Computed values

Compound & System & Theory & Remark & Core-level Al 2p3/2 binding-energy shift (relative to the substrate's own line) [eV] & Initial-state part of the Al 2p3/2 shift (relative to the substrate's own line) [eV] & Final-state (screening) part of the Al 2p3/2 shift (relative to the substrate's own line) [eV] \\
\hline
bare amorphous Al2O3 substrate & surface Al atom (bonded to 3 O, and to Cl of the adsorbate; 0.1 Å below the adsorbate-free surface's top heavy atom) beside reacted BCl3 (split into BCl2 (on Al and O) and Cl (on Al)), coverage 0.90 per nm² & r2SCAN ΔSCF on r2SCAN+rVV10 geometries & its lab check passed, but had no case like this; one small patch, and a learned potential made the glass; other products may be lower & 0.66 & 0.43 & 0.23 \\